Simulation summary

Ti vacancy in a stack of amorphous HfO2 between TiN(001) electrodes, 4.2 Å inside the electrode from interface 1, at a site bonded to 6 N, 8.6×10¹³ per cm² / hybrid DFT (HSE06) (remark: one site in one model; a hybrid's energy for a metal is a doubtful reference; not checked against measurements) / ΔH_f at the metal electrode's Fermi level, hcp Ti reference: 3.30 eV